[LDA (VWN)] WAsI [P-6m2]: density of states within about 0.2 eV of the Fermi level = 0.850 states/eV per atom
[r²SCAN] Zn3Sb2 [Pn-3m], P = 4.5 GPa (remark: doubtful): density of states within about 0.2 eV of the Fermi level = 0.240 states/eV per atom
[LDA] rutile RuO2, -2.4% (001) biaxial strain: density of states within about 0.2 eV of the Fermi level = 0.520 states/eV per atom
[GGA-PBE] Mn3NiN [Pm-3m], uniaxial strain ε = +1.5% along [001]: density of states within about 0.2 eV of the Fermi level = 0.942 states/eV per atom, spin polarisation near the Fermi level = -5.42 %, largest spin moment on one atom = 2.430 μB